Calculated properties

[r2SCAN+rVV10] clean NiSi(010) surface (indexed in Pnma with b as the shortest axis), surface Si atom (bonded to 4 Ni and Si, and to Al of the adsorbate; 0.1 Å above the adsorbate-free surface's top heavy atom) beside reacted AlMe2Cl (split into CH3AlCl (on Ni and Si) and CH3 (on Si)), at a coverage of 0.89/nm² (remark: the thin slab distorts; the surface is metastable, as it has a lower form; other products may be lower): smallest bonded Si–Ni distance = 2.27 Å, max. Si-Ni bond distance = 2.52 Å, Si–Si bond length = 2.52 Å, r(Si_surf–Al_ads) = 2.47 Å